Computed values

short-circuited HfN(111)/wz-ZnO(0001)/HfN(111) heterostructure with each electrode terminated by its N plane, single-domain film of 8 cation layers, sharp interfaces, rocksalt HfN electrodes strained to the film lattice by r²SCAN+rVV10 (remark: not checked against measurements; an electrode reconstructed) → out-of-plane strain at the film centre with respect to bulk constrained to the same in-plane lattice 0.2 %
short-circuited MoN(0001)/Zn0.67Mg0.33O(0001)/MoN(0001) capacitor with a wurtzite film and Mo-terminated electrodes, 8 cation monolayers (ML), ordered zigzag-chain arrangement of the rarer cation, NiAs-type MoN lattice-matched to the film by strain, one domain by r²SCAN+rVV10 (remark: not checked against measurements; an interface reacted) → out-of-plane strain at the film centre with respect to bulk constrained to the same in-plane lattice 0.1 %